Computed values

* La2MoO6 (space group I4_1/acd): DD-r²SCANH with spin-orbit coupling DD-r²SCANH direct–fundamental gap difference Eg,dir − Eg 0.13 eV
* LuAgMg3S5 (space group Cm): DD-r²SCANH with spin-orbit coupling DD-r²SCANH direct–fundamental gap difference Eg,dir − Eg 0.89 eV
* YAuO2 (space group P6_3/mmc): DD-r²SCANH with spin-orbit coupling DD-r²SCANH direct–fundamental gap difference Eg,dir − Eg 0.00 eV
* MgSnF6 (magnesium hexafluorostannate) (space group R-3): DD-r²SCANH with spin-orbit coupling DD-r²SCANH direct–fundamental gap difference Eg,dir − Eg 0.03 eV